Simulation summary

[r²SCAN+rVV10] F-terminated Si(100)-(2×1) (one F per dimer atom), etch step (*Si)2SiF2 + H2O(g) → (*Si)SiF2(OH) + *SiH (H2O breaking the Si-Si back bond; once the site has reacted with 1 F2), 1.18 nm² cell (remark: not checked against measurements): adsorption energy before reaction (negative if bound) = -0.56 eV, reaction energy (from the separated reactants to the product) = -1.07 eV, reaction energy (from the separated reactants to the product, at the best site found) = -1.12 eV
[RPBE] N segregant at the Ta-terminated Rh(111)/WC-type TaN(0001) coincidence interface, one solute atom per 1.00 nm², matched at 16:13 surface cells, rotated by 13.9°, TaN strained by 1.5% and 1.5% (remark: not checked against measurements; an idealized interface, with no sites tried inside the TaN): segregation energy from an interstitial site in bulk Rh (negative if bound) (most stable site) = -2.09 eV
[hybrid DFT (HSE06)] wurtzite ZnO (P6₃mc), oxygen divacancy, in its lowest form at each charge (remark: the pair may not be bound; it may have changed its form; not checked against measurements): change in formation energy at +2% biaxial strain in the (001) plane (charge 0) = 250 meV
[transition-state theory on optB88-vdW//r²SCAN+rVV10] clean (0001) surface of ruthenium, reaction Hf(NMe2)4 → Hf(NMe2)3* + NMe2* (Hf(NMe2)4 = tetrakis(dimethylamido)hafnium) at a full inhibitor layer of 1-hexyne (bound by BuCCH → C6H9* + ½ H2; 6.3 per nm²), less one molecule per cell,, 1.57 nm² cell, gas at 10 Pa (remark: not checked against measurements; from a constrained structure, not a true saddle; with estimated vibrations): log10 of the rate constant of the reaction from the adsorbed state in s⁻¹ (250 °C) = -46.6
[PBEsol on r²SCAN geometries] interstitial Cu in amorphous Si₄O₅N₂, charge +2, Fermi level at mid-gap, mean over cells' lowest sites (remark: not checked against measurements; a learned potential made the glass): solution energy (against bulk Cu) = 4.09 eV, solution energy (against a free Cu atom) = 0.02 eV
[HSEsol] β-Ga₂O₃ (C2/m), Li substitutional on Ga, in its lowest form at each charge (remark: the supercell may bias an open shell's anisotropy; not checked against measurements): slope of the formation energy with tensile biaxial strain in the (001) plane (charge -1, Fermi level at the valence band top) = -16 meV/%, slope of the formation energy with tensile strain under uniaxial stress along [100] (charge -1, Fermi level at the valence band top) = -9 meV/%
[r²SCAN+rVV10] wurtzite AlN with Mg on 16.7% of the cation sites and Si on 16.7% of the cation sites, (0001) film at 0% biaxial strain, one quasi-random Al32Mg8Si8N48 cell (remark: not checked against measurements): lattice constant a = 3.116 Å, lattice constant c = 4.983 Å
[PBE0-D3(BJ)//ωB97X-D3(BJ)] the gas-phase ion-pair formation e⁻ + CuCl(N2) → CuCl⁻ + N2⁺ + e⁻ (remark: not checked against measurements): thermochemical threshold energy at 0 K = 15.45 eV
[DFT (r2SCAN)] monoclinic HfO₂, Si substitutional on Hf adjacent to a F interstitial defect, charge -1, C1 symmetry, local vibrational mode: the 2nd highest of 4, mainly a stretch of O-Si (remark: its lab check passed, but had no case like this): isotope shift of the harmonic wavenumber (³⁰Si in place of ²⁸Si at the defect's Si) = -12.7 cm-1, isotope shift of the harmonic wavenumber (¹⁸O in place of ¹⁶O at an O 1.60 Å from the defect's Si) = -19.9 cm-1
[r²SCAN+rVV10] hydroxylated α-Al₂O₃(0001) (15.3 bridging OH/nm²), Mo atom (bonded to O and 4 Cl, and to O of the surface) of intact adsorbed MoOCl4, coverage 0.73 per nm² (remark: a bond of the surface opens): bond length Mo-O = 1.68 Å, shortest bond length Mo-Cl = 2.29 Å, longest bond length Mo-Cl = 2.46 Å, bond length Mo-O (to the surface) = 2.04 Å, height above the adsorbate-free surface's top heavy atom = 2.7 Å
[ωB97X-D3(BJ)] gaseous BCl3(OMe2)⁻, doublet, in loosely held pieces, anion of: trichloro(dimethyl ether)boron: Hirshfeld charge on the B atom = 0.10 e, least positive Hirshfeld charge on one Cl atom = -0.27 e, most positive Hirshfeld charge on one Cl atom = -0.26 e, Hirshfeld spin population on the B atom = 0.00, Hirshfeld spin population on each Cl atom = 0.00
[DFT-PBEsol] tetragonal P42/nmc ZrO₂ with Sc substituting 6.25% of the cation sites and charge-compensating vacancies on 1.56% of the O sites, clamped to the polar phase's (111) plane at -3% biaxial strain, in its own lowest orientation, one quasi-random Zr30Sc2O63 cell (remark: the same calculation in r2SCAN+rVV10 missed its lab check; the tetragonal cell is distorted, and is tetragonal only on average): energy relative to the polar Pca21 film = -49.9 meV per formula unit
[DFT (r2SCAN)] NiSi (Pnma), unsupported 0.84-nm-thick nanosheet with (001) faces, made, 12 atomic layers, both faces Si-terminated and cut 0.59 Å above the next Ni layer, with 5.9 H atoms/nm² adsorbed in an ordered layer on the top face, 300 K, current along [010] (remark: not checked against measurements; for the clean film: a slightly lower magnetic state may exist): ratio to the clean film's ballistic conductance (along the same crystal direction) = 0.801
[hybrid DFT (HSE06)] wurtzite GaN, Al substitutional on Ga adjacent to a N self-interstitial, charge 0, spin 1/2, about C1 symmetry, nucleus: Ga with 4 N at 1.91 to 1.96 Å, 4.42 Å from the atom with the most spin (remark: the isotropic part lacks core polarization): isotropic ⁶⁹Ga hyperfine coupling a = 12.3 MHz, axial ⁶⁹Ga hyperfine coupling b (A∥ = a + 2b) = 1.34 MHz
[r²SCAN+rVV10//rev-vdW-DF2] SiH₂Br₂(ads) on TaSi₂(101̄2) with Si termination (remark: the same calculation in rev-vdW-DF2 missed its lab check; some starts fell apart, so it may be short-lived): adsorption energy (negative if bound) = -1.00 eV, formation energy (against HBr(g), SiH4(g) and H2(g)) = -2.60 eV
[G0W0 from r²SCAN + r²SCAN+rVV10 relaxation energies] h-BN, P interstitial defect (remark: a lower state may be missing; the host's gap may be too narrow; not converged with the cell's size; not checked against measurements): transition level above valence band (0/-1) = 3.20 eV, transition level above valence band (-1/-2) = 5.54 eV
[HSE06-D3(BJ)//r²SCAN+rVV10] Cu2O(100) with 5.6 bridging OH per nm² (a model of copper's native oxide), reaction [C4H9O3P]H* + MoCl5 → [C4H9O3P]MoCl4* + HCl at a full inhibitor layer of butylphosphonic acid (bound by BuPO3H2 + OH* → PC4H10O3* + H2O; 5.6 per nm²), less one molecule per cell,, 1.43 nm² cell (remark: not checked against measurements; its electronic state is in doubt; the reference layer relaxed to a lower form): reaction energy (from the separated reactants to the separated products) = 0.99 eV
[DFT-PBEsol] perovskite SrTiO3 with 1 Mg for Ti and 1 W for Ti in 4 formula units, lowest arrangement found, stress-free, space group P-1, pseudocubic axes a ≤ b ≤ c (remark: the same calculation in r2SCAN+rVV10 missed its lab check; omits the quantum motion that keeps real SrTiO3 non-polar): soft-mode frequency along a = 59 cm-1, soft-mode frequency along b = 61 cm-1, soft-mode frequency along c = 61 cm-1, soft-mode share of the ionic permittivity along a = 0.83, soft-mode share of the ionic permittivity along b = 0.74, soft-mode share of the ionic permittivity along c = 0.22
[HISS] N(Si)2 dangling-bond defect near the interfaces of Si₃N₄ with the polar faces of GaN, 2.7 Å into the amorphous Si3N4 from interface 1, the Ga face, (0001), of GaN against Si3N4, total charge 0, reaction: N-H + H′2 → N-H′ + HH′ (remark: one path at one site in one model; the bonds that change differ from those named; an end point may not be fully relaxed; more than one step, with one saddle converged; not checked against measurements): reverse barrier = 1.42 eV
[RPBE] near-interface trivalent silicon (two N back bonds, one O back bond), Si₂N₂O on Si(001), 3.5 Å into the amorphous Si2N2O from interface 1, total charge 0, reaction: Si-H + HF → Si-F + H2 (remark: one path at one site in one model; not checked against measurements): forward barrier = 1.34 eV
[transition-state theory on optB88-vdW//r²SCAN+rVV10] pristine (100) surface of TiN, bis(tert-butylimido)bis(dimethylamido)molybdenum adsorbed on a full inhibitor layer of butanal (bound by butanal → C4H7O* + ½ H2; 5.6 per nm²), less one molecule per cell,, 1.78 nm² cell (remark: not checked against measurements; with estimated vibrations): Arrhenius activation energy of molecular desorption (250 °C) = 0.97 eV, log10 of the rate constant of molecular desorption in s⁻¹ (150 °C) = 8.2, log10 of the rate constant of molecular desorption in s⁻¹ (250 °C) = 10.4, log10 of the rate constant of molecular desorption in s⁻¹ (350 °C) = 11.9
[HSE06 on r²SCAN+rVV10 geometries] freestanding (110)-oriented tetragonal Hf₀.₅Zr₀.₅O₂ (P42/nmc) thin film with a thickness of 8 cation layers, indexed on a 3.6 × 3.6 × 5.2 Å cell, Hf and Zr in alternate planes, with 2 H2O taken up on each face per 26 Å² cell (remark: not checked against measurements; it may have no barrier to the lower form; sensitive to the arrangement of H; only metastable; the k-mesh can miss a band edge): electron affinity (from the bulk band edge, mean of both faces) = 0.79 eV
[harmonic transition-state theory on r²SCAN+rVV10//rev-vdW-DF2] surface dissociation step PH₃* + * → PH₂* + H* on Al/Ni-terminated NiAl(110) (remark: the same calculation in rev-vdW-DF2 missed its lab check on barriers): log10 of the forward rate constant in s⁻¹ (200 °C) = 11.3, log10 of the forward rate constant in s⁻¹ (300 °C) = 11.5, log10 of the forward rate constant in s⁻¹ (400 °C) = 11.6, log10 of the backward rate constant in s⁻¹ (300 °C, per site at unit coverages) = 7.1, log10 of the reaction probability per collision from the gas (300 °C) = 0.0
[DFT (LDA)] rutile TiO₂ with 2 Al_Ti and 1 V_O per 8-f.u. cell, lowest arrangement found, (110) film clamped to the lattice of RuO2, space group Cm, the ideal rutile cell's axes a ≤ b (remark: the same calculation in r2SCAN+rVV10 missed its lab check; the cell is polar, so this may be a frozen ferroelectric's response; r2SCAN+rVV10 missed a lab check of how strain shifts anatase's soft mode; undoped rutile TiO2 comes out much too soft): soft-mode frequency along a = 167 cm-1, soft-mode frequency along b = 167 cm-1, soft-mode frequency along c = 129 cm-1, soft-mode share of the ionic permittivity along a = 0.10, soft-mode share of the ionic permittivity along b = 0.10, soft-mode share of the ionic permittivity along c = 0.32
[HSE06 + transition-state theory with a kT/h prefactor] an O vacancy near the interface of amorphous HfO2 on amorphous InGaZnO4, 1.9 Å into the amorphous HfO2 from interface 1, total charge +2, reaction: H in the O vacancy + H on a nearby anion → the vacancy + H2 (remark: one path at one site in one model; not checked against measurements): log10 of the zero-point-corrected reverse rate per second (at 125 °C) = 8.0, log10 of the zero-point-corrected reverse rate per second (at 400 °C) = 10.2
[HSE06 on r²SCAN geometries] InAs (F4̄3m), S replacing As at the coherent twin interface with (111) twin plane, a rotation twin, charge +1 (remark: not checked against measurements): segregation energy (on the site nearest the fault plane, negative if bound, from the side of the polar fault on which the guest's energy is lower) = -0.015 eV
[CCSD(T)//PBE0-D3(BJ)] the gas-phase reaction InF3(OMe2) → InF3 + Me2O: bond dissociation enthalpy at 298 K = 117.8 kJ/mol
[ωB97M-V//ωB97X-D3(BJ)] gas-phase dissociative electron attachment e⁻ + MoCl3(NEt2) → MoCl3 + NEt2⁻ (remark: not checked against measurements): thermochemical threshold energy at 0 K = 2.16 eV
[DFT-PBEsol] Sr₂HfO₄ in the Ruddlesden-Popper structure, (001) film at -2% biaxial strain, space group Pbca, the ideal Ruddlesden-Popper cell's axes a ≤ b (remark: the same calculation in r2SCAN+rVV10 missed its lab check; r2SCAN+rVV10 missed a lab check of how strain shifts anatase's soft mode): soft-mode frequency along a = 83 cm-1, soft-mode frequency along b = 83 cm-1, soft-mode frequency along c = 168 cm-1, soft-mode share of the ionic permittivity along a = 0.15, soft-mode share of the ionic permittivity along b = 0.15, soft-mode share of the ionic permittivity along c = 0.16
[RPA@PBEsol//r²SCAN+rVV10] H₂S adsorbed on Mo(110)-(2×1)-O with 0.5 ML O in threefold hollows, coverage 0.89 per nm², intact (remark: not checked against measurements; at best metastable, as a reacted form is lower in r2SCAN+rVV10): adsorption energy (negative if bound) = -0.65 eV
[DFT (r2SCAN)] As dangling bond (backed by one Al, one Ga and one In) with S in place of the As near the interface of Al2O3 on As-terminated In0.5Ga0.5As(001), 0.8 Å into the In0.5Ga0.5As from interface 2, the lower As-terminated (001) face of In0.5Ga0.5As against Al2O3 (remark: one site in one model; the defect moves or rebonds away from this site; not checked against measurements): passivation reaction energy (negative if exothermic) exchanging atoms with orthorhombic S8 and grey As (Fermi level at mid-gap of In0.5Ga0.5As) = -1.11 eV
[ωB97M-V without VV10//ωB97X-D3(BJ)] gaseous Zr(allyl)Cl3, name: (allyl)trichlorozirconium: dipole moment = 3.77 D